DFT results

* SiGe (P2/c, no. 13): GGA-PBEsol calculated band gap 0.00 eV; vs measured: Si0.5Ge0.5 (alloy, amorphous): optical gap 1.45 eV (film, hydrogenated a-Si,Ge:H, about 50 at.% Ge, glow discharge, Tauc plot)
* CuAu-ordered InGaP2 (P-4m2, no. 115): WC calculated band gap 0.90 eV; vs measured: InGaP2 (phase not stated): band gap 1.8 eV
* tetragonal barium carbide (I4/mmm, no. 139): GGA-PBEsol calculated band gap 1.54 eV
* BaO (P4/nmm): HSE06 calculated smallest direct gap 4.781 eV; vs measured: BaO (NaCl type, Fm-3m): smallest direct gap 3.98 eV (single crystal, 2 K, direct gap at X point)
* IrCu5 (R-3m, no. 166), at 1.5 GPa: MACE-MPA-0 (machine-learned potential) volume 13.4 Å³ per atom
* La4MgOS6 (P63mc, no. 186), +3% uniaxial strain along [0001], other dimensions held: r²SCAN calculated smallest direct gap 3.213 eV
* MoSeS (P-6m2), +0.75% biaxial strain in the (0001) plane: PBE+D3(BJ) electron effective mass 0.69 electron masses
* cobalt(II,III) oxide (Fd-3m, no. 227): GGA-PBEsol (remark: not the ground state) formation energy -1.06 eV per atom; vs measured: formation enthalpy -891 kJ/mol (298 K)
* HfTi3O8 (C2/m, no. 12), +3% biaxial strain in the (100) plane, other dimensions held: GGA-PBEsol mean distance to the nearest neighbour 2.000 Å, shortest distance from Hf to its first shell of neighbours 2.103 Å, longest distance from Hf to its first shell of neighbours 2.111 Å
* Ba2CaTi3O9 (Cmmm): MACE-MPA-0 (machine-learned potential) volume 12.7 Å³ per atom
* Zr5Al2C3 (R-3m, no. 166): SevenNet-l3i5 (machine-learned potential) (remark: without LO-TO splitting) highest zone-center phonon 594 cm⁻¹
* RhCo (R-3m, no. 166): GGA-PBEsol density of states within about 0.2 eV of the Fermi level 1.424 states/eV per atom, mean Fermi velocity 3.638 10⁵ m/s, spin polarisation near the Fermi level -26.40 %, largest spin moment on one atom 1.884 μB
* BaZrCo2Zn8 (P-6m2), spins ferromagnetic: GGA-PBE magnetic moment 0.16 μB per atom
* WMoS2Se2 (P-6m2): GFN1-xTB (tight binding) (remark: doubtful: it relaxed to a cell whose proportions differ from the given one's by over 8%) volume 18.2 Å³ per atom
* CdBiO2Cl (P21/m), -0.5% uniaxial strain along [001]: PBE+D3(BJ) electron effective mass 0.67 electron masses
* zirconium disulfide, nanosheet, +4.8% uniaxial strain in its plane, at right angles to a shortest lattice vector: HSE06@PBE ionization energy 6.90 eV